{"formula": "MgBe₂N₂", "sg": "No. 164", "case": "(0001) surface", "xc": "r2SCAN meta-GGA", "E_surf [J/m2]": 1.46}
{"formula": "Sc₃Si", "sg": "No. 86", "case": "(001) surface", "xc": "r2SCAN meta-GGA", "E_surf [J/m2]": 1.41}
{"formula": "LuRh₃C", "sg": "No. 221", "case": "(111) surface", "xc": "r2SCAN+rVV10", "E_surf [J/m2]": 2.31}
{"formula": "V3CrIr4", "sg": "Cmmm", "case": "(201) surface", "xc": "r2SCAN meta-GGA", "E_surf [J/m2]": 2.81}